Calculated properties

- orthorhombic Ti4MgCaO8 (Amm2): HSE06 (remark: doubtful: the cells may be in different spin or electronic states, so their differences needn't come from the stated change) formation energy referenced to the Cmcm phases of CaTi2O4 and MgTi2O4 0.982 meV/atom